monoclinic zirconium(IV) oxide, Si_Zr center, RTA at T = 300 K, 1×10²⁰ cm⁻³ neutral defects, Si displaced from the lattice site after relaxation
functional: HSE06 (partly with r²SCAN force constants) + T-matrix and Boltzmann transport
remark: the same calculation in r2SCAN missed its lab check; the host's anharmonic force constants fit less well than usual
frequency below which phonons contribute 50% of κ_L: 2.6 THz
phonon mean free path (MFP) at which cumulative κ reaches 50% of the total: 23 nm